Simulation summary

Formula & Symmetry & Case & Theory & Remark & Result \\
\hline
one N atom replacing one O atom in amorphous In-Ga-Zn oxide (In:Ga:Zn atomic ratio 2:1:1) & - & site-averaged, E$_{F}$ at the CBM, relative to ½N$_{2}$ and ½O$_{2}$ & DD-PBE0 & a learned potential made the glass; not checked against measurements, and a related check on crystals missed & energy required to form the defect in charge state +1 5.86 eV; energy required to form the defect in charge state -1 3.62 eV \\
reduced-density amorphous InGaZnO$_{4}$ (ρ = 5.53 g cm⁻³) & - & O atom (bonded to 1 In, 1 Ga and 2 Zn at 1.88 to 2.17 Å), defect-free quenched configuration #6 & DFT (r2SCAN) & such values missed their lab check; a learned potential made the glass & oxygen-17 quadrupolar coupling C_Q 1.42 MHz; asymmetry parameter η of the electric field gradient tensor 0.23 \\
LaF$_{3}$ (0001) surface & - & reaction La* + F* + Sn(acac)2(g) → La(acac)* + SnF(acac)(g) at a top La atom (originally bonded to 9 F), surface unit cell of 1.33 nm² & r2SCAN+rVV10 & not checked against measurements & ligand uptake energy (negative = exothermic) -0.25 eV \\
tetragonal (P42/nmc) ZrO2 with Sc on 6.25% of the cation sites and compensating vacancies on 1.56% of the O sites & - & clamped to the polar phase's (001) plane at -3% biaxial strain, in its own lowest orientation, one quasi-random Zr30Sc2O63 cell & HSE06 on r2SCAN+rVV10 geometries & the same calculation in r2SCAN+rVV10 missed its lab check & energy above the polar Pca2_1 film -20.6 meV per formula unit \\
α-aluminium oxide & R$\bar{3}$c, #167 & Ir interstitial defect (Ir$_\text{i}$), total spin moment of 0 μB in the -1 charge state and 1 μB in the -2 charge state & DFT (r2SCAN) & the same atoms are lower as another defect; one vibration describes it poorly; from an extrapolated curve; such barriers missed their lab check, and real ones can be far lower & Marcus barrier for electron capture in charge state -1 0.26 eV; E$_{b}$ (Marcus), hole capture, q = -2 1.40 eV \\
D513 Ni2Al3(11-20) with one adsorbed H atom per cell & - & 135 Å² surface cell & DFT (r2SCAN) & - & mean Ni-H nearest-neighbour distance for bonds between added atoms and the substrate 1.66 Å \\
low quartz (silicon dioxide) & - & substitutional Ge on the Si site adjacent to an O interstitial (Ge$_\text{Si}$–O$_\text{i}$), charge -2, atom: O with 1 Si at 1.67 Å and 1 Ge at 1.86 Å, part of the defect & HSE06 ΔSCF on r2SCAN geometries & such values missed their lab check & binding-energy shift of the O 1s photoemission peak from its position in the defect-free material -4.55 eV \\
first transition state in the aqueous cleavage of the Si-Ge bond of Si(OSiH3)3-GeH3 (a cluster model of SiGe under its native oxide) by F⁻ & - & 3 further explicit waters, etchant at 1 mol/L, associative path; at this point: Si-F forms & B3LYP-D4/C-PCM & - & Si(central)–Ge(leaving) bond length 2.369 Å; imag. freq. (abs. value) 81 1/cm; Si···F distance for the bond being formed 2.284 Å; entering group–reaction centre–leaving group angle 77 degrees \\
elementary step cyclo[C(CH)CCCCHCH]* → cyclo[C(C)CCCCHCH]* + H* on the Ru(10$\bar{1}$5) surface & - & - & harmonic transition-state theory on r2SCAN+rVV10//rev-vdW-DF2 & the same calculation in rev-vdW-DF2 missed its lab check on barriers & lg(k$_{fwd}$/s⁻¹) at 200 °C 6.5; lg(k$_{fwd}$/s⁻¹) at 300 °C 7.7; lg(k$_{fwd}$/s⁻¹) at 400 °C 8.6; log10 of the reverse rate constant in s⁻¹ at 300 °C, per site at unit coverages 5.4 \\
bare TiN(100) & - & ordered monolayer of the thiol C10H5F17S (R-SH → RS* + ½ H2, R = 1H,1H,2H,2H-perfluorodecyl), 3.74 molecules per nm², 2 per cell & BEEF-vdW on rev-vdW-DF2 geometries & this kind of calculation missed its lab check; such changes were mostly too negative & ΔWF upon coating 2.65 eV \\
pyridine adsorbed on the clean W(110) surface & - & molecular adsorption, coverage 0.88 nm⁻² & RPA@PBEsol//r2SCAN+rVV10 & not checked against measurements; the RPA's k-mesh may be too coarse & adsorption energy (negative if bound) -2.70 eV \\
rutile-structured TiO$_{2}$ & - & P21/c phase in a (101) film epitaxially constrained to the RuO$_{2}$ lattice, referred to ideal rutile axes & DFT-LDA & the same calculation in r2SCAN+rVV10 missed its lab check; r2SCAN+rVV10 missed a lab check of how strain shifts anatase's soft mode; undoped rutile TiO2 comes out much too soft & soft-mode frequency (E ∥ a) 128 1/cm; ω$_{soft}$ (E ∥ b) 161 1/cm; frequency of the c-polarised soft phonon 128 1/cm; soft-mode fraction of the ionic dielectric constant along a 0.82; fractional soft-mode contribution to ε$_{ion}$ along b 0.92; relative contribution of the soft mode to the lattice dielectric constant along c 0.30 \\